Relaxed structures from a DFT study of interstitial C near the interface of Al2O3 on 4H-SiC(0001)

They can include metastable forms and reference structures, such as a clean host or a free molecule. Learned potentials proposed many of the starting structures, and made any amorphous part.

A periodic cell (Al50C76H4O81Si75, charge -1, net moment 1 μB), relaxed in r2SCAN:
286
Lattice="11.0974 0 0 -0.4268 11.0892 0 0.2194 0.2714 24.2736" pbc="T T T"
C 8.183 0.784 0.117
C 4.283 4.404 0.145
C 5.594 9.618 0.124
C 10.328 3.064 0.226
C 7.315 3.73 0.214
C 6.495 6.635 0.18
C 3.436 7.482 0.215
C 0.464 8.176 0.221
C 8.732 8.905 0.161
C 2.595 10.454 0.246
C 0.072 0.082 0.273
C 5.179 1.5 0.312
C 2.218 2.313 0.375
C 1.299 5.211 0.382
C 9.465 5.961 0.428
Si 4.739 6.156 0.712
Si 6.958 8.4 0.667
Si 6.487 0.243 0.796
Si 8.606 2.506 0.797
Si 5.608 3.253 0.847
Si 3.919 9.188 0.836
Si 9.017 10.669 0.833
Si 0.465 1.825 0.889
Si 7.728 5.439 0.9
Si 1.728 6.988 0.875
Si 0.886 9.883 0.875
Si 3.499 1.044 0.979
Si 2.648 4.03 1.002
Si 9.925 7.684 0.983
Si 10.709 4.723 1.06
C 7.043 8.466 2.514
C 4.727 6.21 2.623
C 6.468 0.277 2.72
C 8.598 2.509 2.729
C 3.881 9.177 2.693
C 9.046 10.668 2.732
C 3.485 1.027 2.827
C 0.501 1.796 2.779
C 5.603 3.27 2.757
C 2.627 4.006 2.847
C 7.727 5.465 2.788
C 1.764 6.947 2.78
C 9.904 7.696 2.832
C 0.923 9.914 2.765
C 10.718 4.727 2.889
Si 5.32 7.965 3.093
Si 7.329 10.144 3.344
Si 1.764 0.542 3.416
Si 9.878 1.294 3.389
Si 6.884 2.014 3.365
Si 3.918 2.764 3.435
Si 8.988 4.228 3.434
Si 6.002 5.032 3.397
Si 3.068 5.748 3.411
Si 8.161 7.205 3.384
Si 2.203 8.676 3.4
Si 10.307 9.434 3.411
Si 4.357 10.839 3.415
Si 0.916 3.499 3.464
Si 0.073 6.467 3.461
C 5.724 8.067 4.75
C 1.754 0.546 5.312
C 9.884 1.314 5.293
C 6.869 2.01 5.279
C 3.894 2.749 5.326
C 0.892 3.483 5.341
C 8.99 4.236 5.321
C 5.992 5.002 5.313
C 2.989 5.657 5.313
C 0.081 6.444 5.338
C 8.279 7.187 5.289
C 2.099 8.688 5.305
C 10.287 9.442 5.305
C 7.392 10.224 5.263
C 4.312 10.853 5.318
C 4.708 7.799 5.682
Si 7.059 8.48 5.83
Si 6.462 0.266 5.906
Si 3.466 1.023 5.937
Si 0.475 1.773 5.942
Si 8.57 2.511 5.924
Si 5.605 3.253 5.929
Si 2.588 3.96 5.947
Si 10.708 4.727 5.945
Si 7.721 5.501 5.918
Si 1.765 6.939 5.945
Si 9.924 7.694 5.932
Si 0.869 9.92 5.938
Si 9.04 10.694 5.921
Si 4.638 6.076 6.065
Si 3.723 9.217 6.058
C 6.434 0.277 7.802
C 3.447 1.034 7.832
C 0.466 1.763 7.833
C 8.559 2.508 7.82
C 5.598 3.246 7.827
C 2.599 3.977 7.844
C 10.706 4.725 7.833
C 7.724 5.479 7.808
C 1.752 6.939 7.842
C 9.867 7.701 7.815
C 6.849 8.419 7.755
C 0.888 9.904 7.837
C 8.998 10.656 7.812
C 4.709 6.147 7.932
C 3.819 9.196 7.933
Si 8.125 0.777 8.441
Si 5.166 1.518 8.438
Si 10.269 2.992 8.443
Si 9.428 5.98 8.445
Si 8.559 8.921 8.428
Si 2.173 2.261 8.467
Si 7.299 3.768 8.458
Si 4.305 4.443 8.508
Si 1.32 5.211 8.469
Si 6.439 6.692 8.451
Si 3.444 7.431 8.503
Si 0.467 8.172 8.467
Si 5.574 9.645 8.451
Si 2.57 10.426 8.52
Si 10.703 11.124 8.453
C 8.1 0.773 10.343
C 5.16 1.532 10.317
C 10.254 2.979 10.33
C 9.443 5.993 10.321
C 8.553 8.928 10.316
C 10.705 11.109 10.339
C 2.176 2.268 10.383
C 7.305 3.788 10.381
C 4.307 4.452 10.394
C 1.317 5.195 10.38
C 6.453 6.693 10.352
C 3.436 7.426 10.399
C 0.472 8.157 10.367
C 5.57 9.636 10.373
C 2.578 10.428 10.418
Si 0.452 1.752 10.92
Si 8.536 2.494 10.905
Si 5.61 3.245 10.948
Si 10.677 4.721 10.949
Si 8.974 10.646 10.916
Si 6.389 0.275 10.989
Si 3.47 1.063 10.991
Si 2.601 3.987 10.981
Si 7.775 5.531 11.04
Si 4.752 6.199 10.971
Si 1.732 6.908 10.994
Si 9.84 7.715 10.964
Si 6.857 8.41 11.005
Si 3.859 9.154 10.98
Si 0.881 9.878 10.981
H 0.476 1.706 12.396
O 10.581 4.674 12.535
H 4.735 6.174 12.466
O 6.163 0.32 12.621
O 8.416 2.439 12.57
O 5.607 3.185 12.622
O 9.73 7.894 12.621
O 6.899 8.276 12.607
O 3.736 9.244 12.639
O 0.852 9.677 12.629
O 9.052 10.732 12.554
O 3.625 1.162 12.67
O 2.744 4.007 12.664
O 8.006 5.683 12.679
O 1.806 6.858 12.662
Al 4.235 10.82 13.487
Al 4.001 2.906 13.584
Al 8.109 7.431 13.564
Al 9.553 1.064 13.745
Al 9.336 4.142 13.658
Al 1.99 8.487 13.697
Al 10.16 9.441 13.697
Al 6.899 2.379 13.772
Al 2.538 5.439 13.938
O 10.306 2.645 14.133
O 10.475 11.14 14.409
O 7.952 1.039 14.612
O 7.732 3.783 14.609
O 8.69 8.917 14.623
O 2.697 10.161 14.613
O 5.137 1.966 14.661
O 3.928 4.412 14.74
O 2.871 7.101 14.742
O 0.451 8.746 14.794
O 2.023 1.719 14.879
Al 1.089 11.092 14.871
Al 0.688 2.836 15.047
O 1.252 4.58 14.971
O 9.752 5.261 15.05
O 5.143 10.465 15.142
O 7.601 6.831 15.239
Al 7.931 5.155 15.741
Al 6.677 11.187 15.779
Al 0.123 5.518 15.987
Al 3.817 9.627 16.075
Al 8.13 8.392 16.223
Al 4.737 1.395 16.265
Al 4.439 4.417 16.424
Al 2.841 7.179 16.498
O 10.94 2.422 16.622
Al 0.363 8.625 16.617
O 0.578 10.701 16.609
O 0.978 6.901 16.652
O 6.229 4.401 16.765
O 4.528 8.011 16.827
O 6.398 1.389 16.904
O 2.312 8.901 16.858
O 7.358 10.02 16.892
O 3.466 11.135 17.032
O 4.051 2.797 17.143
O 9.687 8.451 17.157
O 8.889 5.097 17.321
O 3.252 5.551 17.273
Al 0.216 0.973 17.545
O 0.336 4.722 17.641
Al 6.837 2.961 17.699
Al 10.025 3.595 17.75
O 7.277 7.452 17.713
Al 1.905 10.468 17.854
O 8.517 2.654 18.089
Al 5.618 7.787 18.216
O 1.832 1.134 18.354
Al 1.869 5.193 18.411
Al 8.653 6.519 18.362
O 9.622 11.248 18.496
Al 3.269 2.139 18.583
O 0.578 9.077 18.587
Al 7.113 10.324 18.676
O 5.527 9.503 18.866
Al 9.897 9.119 18.981
O 10.627 2.627 19.216
O 2.371 3.582 19.2
Al 9.139 1.478 19.393
O 6.156 3.473 19.359
O 9.836 7.264 19.435
O 2.657 10.05 19.372
O 7.365 0.823 19.546
O 4.598 1.205 19.458
O 5.35 6.47 19.522
O 8.164 9.288 19.589
O 1.683 6.449 19.684
Al 4.291 10.486 19.654
O 8.133 5.539 19.761
Al 1.767 8.425 19.816
Al 6.474 5.132 19.94
Al 1.003 2.851 20.1
Al 5.91 2.057 20.456
O 3.393 8.155 20.545
O 10.209 9.786 20.815
Al 9.438 6.294 20.926
O 1.518 1.38 21.005
Al 4.408 6.914 21.082
O 9.62 1.2 21.193
O 0.673 4.181 21.186
Al 1.515 5.801 21.431
Al 8.571 9.205 21.376
O 4.532 10.337 21.41
Al 11.156 0.284 21.475
O 1.355 9.062 21.509
O 4.413 2.553 21.588
O 3.42 5.465 21.586
O 11.034 6.822 21.743
O 8.306 7.422 21.718
O 7.199 2.344 21.788
O 6.455 5.152 21.77
O 5.739 7.895 21.833
O 9.25 4.694 22.013
Al 3.029 9.341 22.005
O 7.317 10.367 21.95
Al 2.962 1.444 22.113
Al 8.272 0.959 22.381
Al 5.787 9.62 22.445
Al 7.655 3.962 22.525
Al 6.896 6.793 22.542
Al 3.934 4.053 22.607
Al 0.068 8.45 22.582
Al 10.845 4.2 22.742
O 3.482 7.987 23.049
O 9.494 9.189 23.038
O 2.741 10.957 22.985
O 0.425 0.434 23.122
O 2.597 2.813 23.168
O 1.24 5.248 23.222
H 5.367 1.769 23.492
H 9.726 6.274 23.614

A periodic cell (Al50C76H4O81Si75, charge -2), relaxed in r2SCAN:
286
Lattice="11.0974 0 0 -0.4268 11.0892 0 0.2194 0.2714 24.2736" pbc="T T T"
C 8.16 0.783 0.11
C 10.309 3.062 0.21
C 7.296 3.732 0.204
C 4.263 4.422 0.163
C 6.467 6.642 0.211
C 0.418 8.191 0.19
C 8.661 8.9 0.247
C 5.568 9.614 0.164
C 0.037 0.079 0.277
C 5.156 1.502 0.302
C 3.413 7.497 0.258
C 2.568 10.461 0.266
C 2.194 2.32 0.368
C 1.275 5.217 0.359
C 9.441 5.965 0.415
Si 6.467 0.252 0.797
Si 8.588 2.506 0.788
Si 5.589 3.255 0.838
Si 4.721 6.174 0.759
Si 1.685 6.995 0.848
Si 6.876 8.388 0.782
Si 0.44 1.824 0.883
Si 7.712 5.437 0.899
Si 3.905 9.192 0.89
Si 0.85 9.885 0.866
Si 8.982 10.67 0.85
Si 3.472 1.056 0.974
Si 2.619 4.04 0.997
Si 10.687 4.725 1.043
Si 9.895 7.686 0.981
C 6.454 0.286 2.708
C 8.583 2.511 2.716
C 5.585 3.258 2.738
C 4.717 6.212 2.688
C 1.726 6.944 2.74
C 6.893 8.431 2.693
C 0.886 9.919 2.745
C 9.004 10.66 2.744
C 3.455 1.046 2.813
C 0.475 1.792 2.772
C 2.601 4.013 2.837
C 7.713 5.463 2.779
C 9.861 7.697 2.829
C 3.867 9.191 2.757
C 10.698 4.726 2.868
Si 5.175 7.935 3.347
Si 1.74 0.542 3.419
Si 9.852 1.293 3.397
Si 6.874 2.018 3.365
Si 3.897 2.776 3.436
Si 8.976 4.227 3.43
Si 5.999 4.986 3.389
Si 3.028 5.751 3.411
Si 8.14 7.198 3.409
Si 2.143 8.671 3.376
Si 10.28 9.432 3.419
Si 7.299 10.154 3.375
Si 4.331 10.9 3.408
Si 0.893 3.501 3.461
Si 0.038 6.465 3.452
C 5.175 7.944 5.238
C 2.118 8.659 5.227
C 1.748 0.543 5.301
C 9.858 1.299 5.292
C 6.87 2.026 5.266
C 3.889 2.767 5.309
C 0.897 3.504 5.329
C 8.985 4.245 5.309
C 6.002 4.992 5.282
C 3.029 5.739 5.299
C 0.028 6.458 5.317
C 8.137 7.213 5.297
C 10.278 9.436 5.3
C 7.301 10.162 5.269
C 4.324 10.897 5.284
Si 3.826 9.146 5.842
Si 6.458 0.296 5.926
Si 3.464 1.027 5.935
Si 0.474 1.774 5.944
Si 8.567 2.525 5.928
Si 5.599 3.263 5.927
Si 2.611 4.007 5.94
Si 10.699 4.736 5.946
Si 7.707 5.492 5.932
Si 4.738 6.242 5.927
Si 1.733 6.954 5.943
Si 9.851 7.706 5.933
Si 6.86 8.456 5.937
Si 8.998 10.661 5.932
Si 0.895 9.905 5.954
C 3.456 8.997 7.567
C 6.535 0.369 7.792
C 3.472 1.039 7.798
C 0.479 1.784 7.822
C 8.589 2.56 7.81
C 5.607 3.265 7.811
C 2.611 4 7.819
C 10.69 4.725 7.821
C 7.716 5.513 7.813
C 4.747 6.241 7.809
C 1.672 6.875 7.815
C 9.871 7.703 7.806
C 6.926 8.463 7.824
C 0.843 9.926 7.831
C 8.996 10.681 7.815
Si 8.179 0.854 8.442
Si 5.185 1.505 8.442
Si 2.205 2.268 8.442
Si 10.287 3.014 8.437
Si 4.329 4.509 8.436
Si 9.43 5.993 8.447
Si 3.373 7.404 8.413
Si 10.703 11.141 8.445
Si 7.306 3.798 8.451
Si 1.292 5.2 8.457
Si 6.442 6.759 8.484
Si 0.474 8.183 8.454
Si 8.617 8.934 8.455
Si 2.617 10.406 8.476
C 4.247 9.47 8.733
Si 5.909 9.806 8.674
C 8.154 0.841 10.346
C 5.184 1.55 10.322
C 10.282 3.012 10.318
C 4.331 4.503 10.328
C 9.456 6.01 10.324
C 3.413 7.401 10.325
C 8.613 8.944 10.345
C 10.703 11.146 10.328
C 2.2 2.308 10.353
C 7.324 3.815 10.366
C 1.315 5.211 10.362
C 6.466 6.74 10.383
C 0.492 8.179 10.36
C 2.504 10.497 10.412
Si 3.92 9.226 10.633
C 5.791 9.75 10.607
Si 0.481 1.78 10.901
Si 8.577 2.542 10.898
Si 5.617 3.284 10.909
Si 2.624 4.023 10.933
Si 10.697 4.738 10.95
Si 4.736 6.252 10.942
Si 8.999 10.68 10.917
Si 3.467 1.074 10.969
Si 7.785 5.549 11.043
Si 1.756 6.925 10.964
Si 9.886 7.726 10.968
Si 0.881 9.918 10.977
Si 6.471 0.377 11.073
Si 6.934 8.439 11.111
H 0.516 1.736 12.379
H 4.694 6.21 12.437
O 10.598 4.658 12.536
O 3.711 9.281 12.525
O 8.447 2.482 12.567
O 5.619 3.249 12.585
O 2.783 4.036 12.621
O 1.828 6.871 12.64
O 9.79 7.864 12.634
O 0.829 9.71 12.632
O 9.064 10.739 12.56
O 6.226 0.55 12.718
O 3.649 1.195 12.658
O 8.05 5.641 12.688
O 6.982 8.208 12.697
Al 4.233 10.805 13.411
Al 4.055 2.951 13.533
Al 9.325 4.095 13.627
Al 8.203 7.363 13.597
Al 2.133 8.535 13.578
Al 6.88 2.304 13.718
Al 10.201 9.429 13.681
Al 9.574 1.045 13.768
Al 2.557 5.457 13.893
O 10.328 2.623 14.138
O 10.453 11.115 14.452
O 7.993 1.03 14.64
O 7.726 3.736 14.608
O 8.77 8.861 14.644
O 2.749 10.144 14.599
O 5.152 2.041 14.668
O 3.936 4.433 14.716
O 2.919 7.108 14.71
O 0.532 8.826 14.789
O 2.004 1.621 14.925
O 1.281 4.544 14.95
Al 1.077 10.982 14.855
Al 0.714 2.787 15.042
O 9.759 5.221 15.041
O 5.15 10.505 15.136
O 7.641 6.799 15.272
Al 7.945 5.106 15.722
Al 6.691 11.188 15.786
Al 0.146 5.485 15.945
Al 3.831 9.625 16.052
Al 4.733 1.373 16.22
Al 8.162 8.37 16.224
Al 4.442 4.396 16.393
Al 2.853 7.169 16.459
O 10.952 2.397 16.637
O 0.982 6.889 16.598
Al 0.386 8.62 16.59
O 0.585 10.649 16.635
O 6.225 4.392 16.77
O 4.553 8.012 16.808
O 6.385 1.37 16.91
O 2.332 8.879 16.875
O 7.37 10.005 16.897
O 3.473 11.123 17.038
O 4.048 2.779 17.124
O 9.713 8.446 17.168
O 8.882 5.051 17.32
O 3.259 5.545 17.259
Al 0.231 0.93 17.523
O 0.342 4.713 17.622
Al 6.838 2.943 17.675
Al 10.03 3.572 17.738
O 7.296 7.446 17.732
Al 1.925 10.445 17.857
O 8.517 2.619 18.071
Al 5.629 7.777 18.196
O 1.831 1.112 18.368
Al 1.876 5.178 18.389
Al 8.645 6.464 18.353
O 9.657 11.24 18.534
Al 3.273 2.118 18.556
O 0.584 9.051 18.629
Al 7.125 10.308 18.677
O 5.544 9.48 18.887
Al 9.906 9.05 18.975
O 10.602 2.651 19.246
O 2.375 3.564 19.187
Al 9.143 1.471 19.385
O 6.158 3.453 19.352
O 9.822 7.221 19.423
O 2.678 10.025 19.374
O 4.593 1.191 19.471
O 5.356 6.453 19.508
O 7.364 0.805 19.552
O 8.194 9.298 19.608
O 1.692 6.434 19.674
Al 4.305 10.474 19.66
O 8.129 5.5 19.762
Al 1.788 8.411 19.822
Al 6.468 5.108 19.931
Al 1.006 2.837 20.086
Al 5.915 2.042 20.444
O 3.399 8.134 20.573
Al 9.426 6.271 20.92
O 10.212 9.696 20.942
O 1.508 1.367 21.022
Al 4.425 6.889 21.054
O 9.606 1.157 21.188
O 0.679 4.173 21.175
Al 1.499 5.804 21.416
Al 8.52 9.182 21.403
O 4.52 10.328 21.425
Al 11.145 0.265 21.473
O 1.372 9.051 21.514
O 4.415 2.556 21.595
O 3.418 5.468 21.591
O 11.014 6.83 21.73
O 8.282 7.389 21.707
O 7.197 2.334 21.784
O 6.442 5.142 21.773
O 5.734 7.877 21.838
O 9.246 4.676 22.007
Al 3.028 9.332 22.02
O 7.269 10.354 21.958
Al 2.971 1.441 22.11
Al 8.255 0.939 22.375
Al 7.65 3.95 22.516
Al -0.008 8.509 22.522
Al 5.753 9.595 22.479
Al 3.927 4.06 22.612
Al 6.881 6.78 22.563
Al 10.843 4.185 22.725
O 2.741 10.957 23.008
O 0.373 0.375 23.124
O 3.522 8.034 23.098
O 9.364 9.149 23.105
O 2.588 2.814 23.162
O 1.226 5.24 23.203
H 5.351 1.766 23.482
H 9.712 6.281 23.601

A periodic cell (Al50C76H4O81Si75, charge -2), relaxed in r2SCAN:
286
Lattice="11.0974 0 0 -0.4268 11.0892 0 0.2194 0.2714 24.2736" pbc="T T T"
C 8.173 0.781 0.117
C 10.32 3.063 0.221
C 7.308 3.729 0.215
C 4.275 4.41 0.159
C 6.485 6.638 0.215
C 0.447 8.177 0.217
C 8.69 8.893 0.224
C 5.588 9.614 0.152
C 0.054 0.074 0.28
C 5.169 1.491 0.303
C 3.433 7.487 0.251
C 2.584 10.448 0.262
C 2.204 2.313 0.37
C 1.291 5.216 0.383
C 9.456 5.959 0.427
Si 6.477 0.24 0.807
Si 8.598 2.503 0.799
Si 5.598 3.243 0.845
Si 4.738 6.16 0.768
Si 6.901 8.391 0.775
Si 8.998 10.66 0.849
Si 0.451 1.82 0.888
Si 7.722 5.436 0.918
Si 1.719 6.994 0.887
Si 3.924 9.192 0.881
Si 0.871 9.879 0.884
Si 3.485 1.043 0.973
Si 2.635 4.029 1.006
Si 9.913 7.68 0.996
Si 10.703 4.724 1.062
C 6.464 0.274 2.721
C 8.593 2.504 2.725
C 5.597 3.236 2.741
C 4.727 6.163 2.668
C 6.917 8.434 2.663
C 3.89 9.205 2.728
C 9.019 10.652 2.744
C 3.459 1.041 2.814
C 0.48 1.786 2.774
C 2.609 4 2.841
C 7.727 5.456 2.796
C 1.764 6.953 2.783
C 9.884 7.687 2.838
C 0.906 9.908 2.765
C 10.715 4.725 2.886
Si 1.745 0.536 3.412
Si 9.861 1.282 3.39
Si 6.882 1.998 3.365
Si 3.904 2.767 3.43
Si 8.989 4.22 3.439
Si 6.011 4.971 3.407
Si 3.06 5.741 3.437
Si 8.142 7.198 3.429
Si 5.168 7.858 3.402
Si 2.21 8.68 3.431
Si 10.294 9.423 3.415
Si 7.307 10.125 3.364
Si 4.33 10.879 3.4
Si 0.907 3.49 3.462
Si 0.073 6.467 3.467
C 5.85 7.525 5.108
C 4.392 7.903 5.127
C 1.736 0.549 5.306
C 9.863 1.281 5.293
C 6.883 1.961 5.273
C 3.886 2.744 5.313
C 0.889 3.469 5.335
C 9.008 4.212 5.321
C 6.025 4.861 5.286
C 3.022 5.625 5.308
C 0.117 6.435 5.339
C 8.335 7.146 5.31
C 2.02 8.725 5.313
C 10.252 9.436 5.306
C 7.316 10.145 5.277
C 4.293 10.918 5.298
Si 6.443 0.25 5.905
Si 3.45 1.044 5.92
Si 0.461 1.767 5.933
Si 8.57 2.496 5.916
Si 5.612 3.198 5.908
Si 2.6 3.961 5.928
Si 10.721 4.723 5.935
Si 7.713 5.466 5.902
Si 4.764 6.217 5.863
Si 1.824 6.942 5.923
Si 9.957 7.674 5.931
Si 7.097 8.395 5.938
Si 3.697 9.255 5.949
Si 0.826 9.934 5.937
Si 8.991 10.659 5.914
C 6.443 0.286 7.8
C 3.455 1.044 7.815
C 0.476 1.773 7.826
C 8.572 2.509 7.815
C 5.611 3.248 7.807
C 2.616 3.989 7.824
C 10.723 4.73 7.826
C 7.742 5.479 7.799
C 4.763 6.231 7.788
C 1.776 6.949 7.824
C 9.893 7.705 7.819
C 6.907 8.441 7.826
C 3.869 9.202 7.844
C 0.895 9.916 7.834
C 9.008 10.66 7.812
Si 8.136 0.782 8.433
Si 5.172 1.53 8.421
Si 2.19 2.276 8.447
Si 10.282 3.001 8.432
Si 7.31 3.773 8.437
Si 4.336 4.503 8.408
Si 1.341 5.225 8.443
Si 9.445 5.984 8.433
Si 6.465 6.706 8.423
Si 3.482 7.45 8.42
Si 5.599 9.656 8.44
Si 10.716 11.137 8.446
Si 0.494 8.177 8.452
Si 8.599 8.931 8.453
Si 2.599 10.424 8.47
C 8.117 0.78 10.34
C 5.175 1.547 10.302
C 10.271 2.989 10.323
C 4.333 4.49 10.321
C 9.463 6.002 10.316
C 6.476 6.7 10.336
C 3.464 7.443 10.345
C 8.587 8.938 10.335
C 10.723 11.124 10.335
C 2.197 2.282 10.366
C 7.325 3.795 10.365
C 1.335 5.209 10.359
C 0.495 8.167 10.359
C 5.588 9.649 10.367
C 2.604 10.432 10.381
Si 0.474 1.768 10.909
Si 8.552 2.503 10.89
Si 5.623 3.269 10.906
Si 2.632 4.009 10.934
Si 10.699 4.731 10.937
Si 4.771 6.22 10.931
Si 8.995 10.658 10.914
Si 6.402 0.289 10.976
Si 3.487 1.071 10.964
Si 7.792 5.537 11.024
Si 1.765 6.921 10.958
Si 9.868 7.721 10.964
Si 6.878 8.416 10.993
Si 3.878 9.161 10.952
Si 0.904 9.89 10.96
H 0.5 1.723 12.386
H 4.732 6.184 12.427
O 10.605 4.678 12.527
O 6.177 0.343 12.615
O 8.429 2.449 12.56
O 5.615 3.204 12.589
O 2.784 4.028 12.625
O 1.841 6.872 12.633
O 9.755 7.895 12.628
O 6.916 8.274 12.598
O 3.744 9.251 12.617
O 0.877 9.7 12.614
O 9.065 10.742 12.554
O 3.635 1.167 12.65
O 8.029 5.68 12.671
Al 4.027 2.926 13.546
Al 4.242 10.829 13.466
Al 9.342 4.151 13.634
Al 8.126 7.43 13.554
Al 9.558 1.073 13.74
Al 6.905 2.379 13.746
Al 2.014 8.501 13.666
Al 10.161 9.453 13.686
Al 2.552 5.447 13.907
O 10.311 2.653 14.13
O 10.469 11.145 14.416
O 7.958 1.046 14.607
O 5.144 1.982 14.642
O 7.734 3.786 14.594
O 8.698 8.918 14.62
O 2.715 10.158 14.601
O 3.935 4.418 14.724
O 2.878 7.106 14.729
O 0.47 8.782 14.78
O 2.018 1.694 14.884
Al 1.086 11.065 14.861
Al 0.696 2.826 15.039
O 1.266 4.574 14.951
O 9.76 5.262 15.039
O 5.148 10.477 15.134
O 7.611 6.832 15.234
Al 7.941 5.152 15.725
Al 6.681 11.197 15.776
Al 0.136 5.514 15.966
Al 3.821 9.631 16.064
Al 4.733 1.399 16.242
Al 8.136 8.395 16.219
Al 4.436 4.415 16.411
Al 2.838 7.181 16.485
O 10.946 2.418 16.621
O 0.973 6.909 16.624
Al 0.364 8.635 16.606
O 0.579 10.689 16.612
O 6.224 4.4 16.76
O 4.531 8.014 16.823
O 6.391 1.396 16.893
O 2.315 8.901 16.854
O 7.357 10.024 16.891
O 3.466 11.139 17.02
O 4.044 2.796 17.133
O 9.692 8.465 17.153
O 8.887 5.09 17.31
O 3.248 5.551 17.264
Al 0.222 0.966 17.541
O 0.342 4.725 17.626
Al 6.834 2.963 17.698
Al 10.029 3.593 17.742
O 7.276 7.453 17.71
Al 1.913 10.464 17.851
O 8.517 2.653 18.08
Al 5.615 7.786 18.219
O 1.835 1.126 18.353
Al 1.872 5.188 18.412
Al 8.638 6.5 18.359
O 9.633 11.251 18.507
Al 3.271 2.132 18.578
O 0.579 9.071 18.599
Al 7.115 10.321 18.679
O 5.529 9.499 18.874
Al 9.898 9.095 18.988
O 10.624 2.638 19.217
O 2.368 3.575 19.196
Al 9.137 1.479 19.39
O 6.146 3.473 19.359
O 9.825 7.246 19.423
O 2.667 10.04 19.363
O 7.366 0.822 19.534
O 4.596 1.198 19.464
O 5.347 6.473 19.528
O 8.169 9.29 19.594
O 1.686 6.449 19.681
Al 4.295 10.475 19.678
O 8.125 5.52 19.754
Al 1.774 8.427 19.828
Al 6.464 5.132 19.953
Al 0.998 2.853 20.107
Al 5.899 2.063 20.464
O 3.394 8.156 20.565
Al 9.429 6.285 20.925
O 10.2 9.755 20.858
O 1.505 1.377 21.011
Al 4.41 6.918 21.103
O 9.61 1.191 21.186
O 0.668 4.188 21.184
Al 1.506 5.811 21.436
Al 8.544 9.194 21.396
O 4.528 10.332 21.432
Al 11.143 0.277 21.477
O 1.355 9.055 21.518
O 4.405 2.561 21.588
O 3.414 5.468 21.59
O 11.019 6.83 21.734
O 8.287 7.405 21.704
O 7.195 2.345 21.784
O 6.451 5.155 21.781
O 5.743 7.894 21.846
O 7.295 10.369 21.947
O 9.245 4.69 22.006
Al 3.021 9.337 22.04
Al 2.957 1.445 22.117
Al 8.265 0.954 22.387
Al 7.652 3.961 22.532
Al 5.779 9.613 22.481
Al 3.923 4.061 22.623
Al 6.892 6.797 22.576
Al 0.033 8.47 22.58
Al 10.84 4.207 22.747
O 2.72 10.959 22.986
O 0.38 0.395 23.125
O 3.503 7.992 23.077
O 9.428 9.153 23.073
O 2.58 2.82 23.16
O 1.231 5.26 23.219
H 5.363 1.746 23.483
H 9.718 6.275 23.613
